With GGA-PBEsol, we obtain for cubic InPtSn [F$\bar{4}$3m] (+3.6% uniaxial strain along [001], other dimensions held) a calculated VBM–CBM gap of 0.0 eV. Calculations on layered Li$_2$MnO$_3$ (-1.5% uniaxial strain along [100]) with GGA-PBEsol (remark: not the ground state) yield a magnetic moment per atom of 0.5 μ_B/atom. Calculations on monoclinic TaTe$_4$V [P2/m] with PET-OMat-S (machine-learned potential) (remark: doubtful: it relaxed to a cell whose proportions differ from the given one's by over 8%) yield a G$_{VRH}$ of 11.48 GPa, an aggregate Young's modulus Y (VRH) of 27.55 GPa, an isotropic Poisson ratio (VRH) of 0.200, a longitudinal wave speed c$_L$ in a polycrystal of 2.081 km s⁻¹, a shear sound speed (polycrystalline) of 1.275 km s⁻¹ and a Debye temperature (elastic) of 136.3 K. Calculations on tetragonal ordered In$_{0.5}$Al$_{0.5}$YN$_2$ [P$\bar{4}$m2] (-0.5% uniaxial strain along [100]) with SevenNet-l3i5+D3(BJ) (machine-learned potential) yield a mean atomic volume of 15 Å3/atom. Calculations on elpasolite CLLC [Fm$\bar{3}$m] (+0.75% shear strain between [001] and [110]) with GGA-PBEsol (remark: without LO-TO splitting) yield a top zone-centre optical mode of 275 1/cm. Calculations on trigonal CPtSiSn [P3m1] (+1.5% biaxial strain in the (0001) plane) with optB88-vdW yield an electronic DOS in a window of about ±0.2 eV centered on the Fermi energy of 0.423 states/eV per atom, a strain energy per atom of 3.864 meV per atom and a mean in-plane normal stress in the tension-positive convention of 1.801 GPa. With r²SCAN, we obtain for Sr2MgWO6 [I4/m] (-3% biaxial strain in the (001) plane, other dimensions held) a lowest zone-centre optic mode frequency (negative when imaginary) of 100.5 1/cm, a mean clamped-ion dielectric constant of 4.110, a directionally averaged long-wavelength refractive index of 2.027 and an optical anisotropy Δn (n$_e$ − n$_o$) of 0.017. With GGA-PBE, we obtain for rhombohedral C$_2$Mo$_3$P [R32] (-1% biaxial strain in the (0001) plane) a strain along the (0001) plane normal of 0.607 %. Calculations on hexagonal rubidium cadmium chloride (RbCdCl$_3$) [P6$_3$mc] (on the lattice of RbCdBr3) with r²SCAN (remark: doubtful: the cells may differ in a second way, such as a distortion that only some of them made, so their differences needn't come from the stated change) yield an average distance from each atom to its closest neighbor of 2.819 Å. Calculations on rhombohedral ordered SrS$_{0.25}$Se$_{0.75}$ [R$\bar{3}$m] (+1% uniaxial strain along [11-20]) with PET-OMat-S (machine-learned potential) yield a mean atomic volume of 31 Å3/atom. Calculations on Zn3SSeTe [Cm] with GGA-PBE yield a shortest center-to-vertex distance in the Zn coordination polyhedron of 2.362 Å and a first-shell Zn bond distance (max.) of 2.654 Å. Calculations on a free-standing 2D crystal of iron(II) selenide (FeSe) (+1% biaxial strain in its plane) with LDA (remark: doubtful) yield a lowest zone-centre optic mode frequency (negative when imaginary) of 150.8 1/cm. Calculations on rhombohedral STeW [R3m] with optB88-vdW yield an E$_f$ of -0.4 eV per atom. With GGA-PBE, we obtain for monoclinic As$_2$Ga$_3$P [Cm] (-2.4% uniaxial strain along [001]) a m$_e$* of 0.05 m_0. With LDA, we obtain for monoclinic Hg$_3$S$_2$Te [C2] (P1 order with 27% unlike pairs) a configurational energy relative to the ordered C2 structure containing 27% unlike pairs of 0.000 meV per atom. With GGA-PBE, we obtain for rhombohedral CHfN$_3$Ti$_3$ [R3m] (+2% biaxial strain in the (0001) plane) a mean atomic volume of 11 Å3/atom.